Computed values

r²SCAN+rVV10 predicts that (1-102)-oriented α-phase Al2O3 (initially adsorbate-free) with 2 Br substituted per O removed, at 6.6 O removed per nm² (surface area of 1.22 nm² per cell) (remark: a rebuilt layer, which a real surface needn't reach; from a provisional projection) has a mean ICOHP of the intact back bonds to O before the modification (surface Al bonded to 1 Br of the added atoms) of -4.64 eV and a mean ICOHP of the intact back bonds to O after the modification (surface Al bonded to 1 Br of the added atoms) of -5.85 eV.